First-principles data

We ran optB86b-vdW on r2SCAN geometries on an interstitial Os atom (Os(i)) in Ta4N5 (I4/m) (remark: not checked against measurements) and found that its Os defect formation energy (reference: elemental bulk Os) is 4.54 eV. When a Pt atom occupying a Ta lattice site (PtTa) in tantalum(III) nitride (P-6m2) (element-rich limits at μ_i = μ_i(pure element) or where a vacancy formation energy reaches zero, other compounds neglected) is calculated with r2SCAN (remark: not checked against measurements), the heat of solution of bulk platinum at the Ta-rich limit is 4.93 eV and the heat of solution of bulk platinum at the N-rich limit is 2.28 eV. We ran optB86b-vdW on r2SCAN geometries on a Fe atom occupying a Si lattice site (FeSi) in tantalum disilicide (P6222) (element-rich limits at μ_i = μ_i(pure element) or where a vacancy formation energy reaches zero, other compounds neglected) (remark: not checked against measurements) and found that its heat of solution of bulk iron at the Ta-rich limit is 0.46 eV and its heat of solution of bulk iron at the Si-rich limit is 1.14 eV. We ran RPBE on r2SCAN geometries on Co on O's site in IrO2 (P42/mnm) (remark: not checked against measurements) and found that its solution energy of Co relative to bulk Co and O2 is 4.33 eV. When a Pd atom occupying a P lattice site (PdP) in molybdenum monophosphide (P-6m2) (element-rich limits at μ_i = μ_i(pure element) or where a vacancy formation energy reaches zero, other compounds neglected) is calculated with r2SCAN (remark: not checked against measurements), the heat of solution of bulk palladium at the Mo-rich limit is 1.86 eV and the heat of solution of bulk palladium at the P-rich limit is 3.28 eV. We ran RPBE on rescaled r2SCAN geometries on an interstitial S atom (S(i)) in tantalum heminitride (P-31m) (energetically most favorable site, S supplied by H2S precursor, H2 given off) (remark: not checked against measurements; the lowest interstitial has a host atom off its site, which may take a high barrier to reach; in the undisturbed crystal it would dissolve less, bind to vacancies more strongly and perhaps move faster) and found that its solution energy E_sol excluding zero-point energy is 3.22 eV and its energy of solution corrected for zero-point vibrations using r2SCAN frequencies is 3.17 eV. We ran RPBE on r2SCAN geometries on an In atom dissolved interstitially in amorphous Ru37Ta37N26 (starting positions at the largest voids, after relaxation, mean over sites) (remark: not checked against measurements; a learned potential made the glass) and found that its solution energy with respect to elemental bulk In is 1.90 eV. When a Rh atom occupying a Ti lattice site (RhTi) in pentatitanium trisilicide (P63/mcm) (lowest-energy inequivalent site, rich limits bounded by the elemental phases or spontaneous vacancy formation, competing compounds not considered) is calculated with optB86b-vdW on r2SCAN geometries (remark: not checked against measurements), the heat of solution of bulk rhodium at the Ti-rich limit is 0.06 eV and the heat of solution of bulk rhodium at the Si-rich limit is -1.18 eV. We ran r2SCAN+rVV10 on one triplet O2 molecule in amorphous Y2O3 network (most stable site in a single supercell, center 1.03 Å from the nearest unperturbed host atom, shortest guest–host distance d(O–Y) = 2.47 Å) (remark: not checked against measurements; a learned potential made the glass; bonds of the glass change; the search can miss sites where the gas takes an electron or reacts; the gas is partly an ion, which semilocal DFT favours; some of the gas's spin passes to the glass; another electronic state may be lower) and found that its solution energy (relative to the free gas, negative if bound) is -0.07 eV and its ZPE correction to the solution energy is 0.04 eV. We ran RPBE on r2SCAN geometries on a Nb atom occupying an Al lattice site (NbAl) in Al3Ni2 (P-3m1) (lowest-energy inequivalent site, rich limits bounded by the elemental phases or spontaneous vacancy formation, competing compounds not considered) (remark: not checked against measurements) and found that its heat of solution of bulk niobium at the Ni-rich limit is 0.58 eV and its heat of solution of bulk niobium at the Al-rich limit is 1.57 eV. When He bound to the Si vacancy in dinickel silicide (Pnma) (He with 10 Ni in its coordination shell, energy to create the vacancy included, uptake from He gas, Si removed to a pure Si reservoir) is calculated with r2SCAN+rVV10 on rescaled r2SCAN geometries (remark: not checked against measurements), the solution energy E_sol excluding zero-point energy is 4.28 eV and the energy of solution corrected for zero-point vibrations using r2SCAN frequencies is 4.36 eV. When a vanadium atom occupying a Si lattice site in tungsten silicide (I4/mmm) (element-rich limits at μ_i = μ_i(pure element) or where a vacancy formation energy reaches zero, other compounds neglected) is calculated with PBEsol on r2SCAN geometries (remark: not checked against measurements; may not be converged with the cell's size), the heat of solution of bulk vanadium at the W-rich limit is 1.42 eV and the heat of solution of bulk vanadium at the Si-rich limit is 2.09 eV. When an Mn atom dissolved interstitially in amorphous Si3N4 (in charge state +3, E_F = (E_VBM + E_CBM)/2, averaged over the most favourable site per cell) is calculated with HSE06 on r2SCAN geometries (remark: not checked against measurements; a learned potential made the glass; charge or spin leaves the guest in some cells; the guest binds to a flaw of the glass in some cells; the glass settled further in some cells), the E_sol (ref. free Mn atom) is -0.28 eV. When a Sc atom occupying a W lattice site (ScW) in tungsten monocarbide (P-6m2) (element-rich limits at μ_i = μ_i(pure element) or where a vacancy formation energy reaches zero, other compounds neglected) is calculated with RPBE on r2SCAN geometries (remark: not checked against measurements; may not be converged with the cell's size), the heat of solution of bulk scandium at the W-rich limit is 1.76 eV and the heat of solution of bulk scandium at the C-rich limit is 1.35 eV. When an interstitial Zn atom (Zn(i)) in hafnium diboride (P6/mmm) is calculated with PBEsol on r2SCAN geometries (remark: not checked against measurements; may not be converged with the cell's size; it pushes an atom of B off its site), the Zn defect formation energy (reference: elemental bulk Zn) is 8.51 eV. When a Bi atom occupying a Ti lattice site (BiTi) in titanium trialuminide (I4/mmm) (element-rich limits at μ_i = μ_i(pure element) or where a vacancy formation energy reaches zero, other compounds neglected) is calculated with PBEsol on r2SCAN geometries (remark: not checked against measurements), the heat of solution of bulk bismuth at the Ti-rich limit is 3.83 eV and the heat of solution of bulk bismuth at the Al-rich limit is 2.21 eV. We ran r2SCAN+rVV10 on rescaled r2SCAN geometries on C bound to the Ni vacancy in nickel monosilicide (Pnma) (C adjacent to 4 Si and 1 Ni, including the cost of creating the vacancy, CH4 as C source with H2 as by-product, elemental reservoir for the removed Ni) (remark: not checked against measurements) and found that its solution energy E_sol excluding zero-point energy is 4.61 eV and its energy of solution corrected for zero-point vibrations using r2SCAN frequencies is 4.06 eV. When an extra La atom in hydrogenated amorphous silicon carbonitride (SiCN:H) with 21% H (charge +2, Fermi level at mid-gap, mean over cells' lowest sites) is calculated with HSE06 on r2SCAN geometries (remark: not checked against measurements; the glass is a bond-switching model; the guest binds to a flaw of the glass in some cells; the glass settled further in some cells; charge or spin leaves the guest in some cells), the E_sol (ref. free La atom) is -5.74 eV. We ran RPBE on r2SCAN geometries on Y on Si's site in NiSi2 (Fm-3m) (remark: not checked against measurements) and found that its Y impurity formation energy, referenced to bulk Y and bulk Si is 0.77 eV. When an interstitial Mg atom (Mg(i)) in iridium monosilicide (Pnma) is calculated with r2SCAN (remark: not checked against measurements; it pushes an atom of Ir off its site), the Mg defect formation energy (reference: elemental bulk Mg) is 1.59 eV. We ran r2SCAN on an extra Ga atom in amorphous Ti38B25N37 (relaxed from the largest voids, mean over sites) (remark: not checked against measurements; a learned potential made the glass) and found that its solution energy with respect to elemental bulk Ga is 1.15 eV. We ran r2SCAN on an Os atom occupying a Rh lattice site (OsRh) in rhodium monosilicide (Pnma) (element-rich limits at μ_i = μ_i(pure element) or where a vacancy formation energy reaches zero, other compounds neglected) (remark: not checked against measurements) and found that its heat of solution of bulk osmium at the Rh-rich limit is 1.01 eV and its heat of solution of bulk osmium at the Si-rich limit is -0.68 eV. When an In atom occupying a Zr lattice site (InZr) in zirconium(IV) carbide (Fm-3m) (element-rich limits at μ_i = μ_i(pure element) or where a vacancy formation energy reaches zero, other compounds neglected) is calculated with PBEsol on r2SCAN geometries (remark: not checked against measurements), the heat of solution of bulk indium at the Zr-rich limit is 5.19 eV and the heat of solution of bulk indium at the C-rich limit is 4.22 eV. We ran r2SCAN on a Pt atom occupying a N lattice site (PtN) in Ta5N6 (P63/mcm) (remark: not checked against measurements; the ideal crystal is unstable in this method) and found that its solution energy of Pt relative to bulk Pt and N2 is 4.12 eV. We ran PBEsol on r2SCAN geometries on a single Ag impurity in carbon-doped silicon oxide (SiCOH) with 25% CH2 bridging (in charge state -1, E_F = (E_VBM + E_CBM)/2, averaged over the most favourable site per cell) (remark: not checked against measurements; the glass is a bond-switching model) and found that its solution energy with respect to elemental bulk Ag is 3.22 eV and its E_sol (ref. free Ag atom) is 0.13 eV. When one H2O molecule in amorphous As2Se3 network (most stable site in a single supercell, center 3.11 Å from the nearest unperturbed host atom, shortest guest–host distance d(H–Se) = 2.57 Å) is calculated with r2SCAN+rVV10 (remark: not checked against measurements; a learned potential made the glass), the solution energy (relative to the free gas, negative if bound) is -0.65 eV and the ZPE correction to the solution energy is 0.06 eV. When an Ir atom dissolved interstitially in amorphous MgAl2O4 (in charge state +1, E_F = (E_VBM + E_CBM)/2, averaged over the most favourable site per cell) is calculated with PBEsol on r2SCAN geometries (remark: not checked against measurements; a learned potential made the glass), the solution energy with respect to elemental bulk Ir is 4.03 eV and the E_sol (ref. free Ir atom) is -4.34 eV. When a Mg atom occupying a Si lattice site (MgSi) in niobium disilicide (P6222) (element-rich limits at μ_i = μ_i(pure element) or where a vacancy formation energy reaches zero, other compounds neglected) is calculated with optB86b-vdW on r2SCAN geometries (remark: not checked against measurements), the heat of solution of bulk magnesium at the Nb-rich limit is 0.53 eV and the heat of solution of bulk magnesium at the Si-rich limit is 1.33 eV. When an Si atom dissolved interstitially in amorphous NbN (starting positions at the largest voids, after relaxation, mean over sites) is calculated with r2SCAN (remark: not checked against measurements; a learned potential made the glass; the glass settled further at some sites), the solution energy with respect to elemental bulk Si is 0.63 eV. When a Fe atom occupying a N lattice site (FeN) in dititanium nitride (P42/mnm) (element-rich limits at μ_i = μ_i(pure element) or where a vacancy formation energy reaches zero, other compounds neglected) is calculated with r2SCAN (remark: not checked against measurements), the heat of solution of bulk iron at the Ti-rich limit is 2.37 eV and the heat of solution of bulk iron at the N-rich limit is 6.78 eV. We ran RPBE on rescaled r2SCAN geometries on B bound to the Pd vacancy in dipalladium silicide (P-62m) (lowest-energy Pd site, B coordinated by 2 Si and 4 Pd, vacancy formation energy included, B from B2H6 releasing H2, Pd referenced to the pure element) (remark: not checked against measurements; a site further from the vacancy may bind it more) and found that its solution energy E_sol excluding zero-point energy is 2.62 eV and its energy of solution corrected for zero-point vibrations using r2SCAN frequencies is 2.27 eV. When one Ne atom in amorphous InGaZnO4 network (most stable site in a single supercell, center 2.09 Å from the nearest unperturbed host atom, shortest guest–host distance d(Ne–O) = 2.42 Å) is calculated with r2SCAN+rVV10 (remark: not checked against measurements; a learned potential made the glass), the solution energy (relative to the free gas, negative if bound) is 0.47 eV and the ZPE correction to the solution energy is 0.03 eV.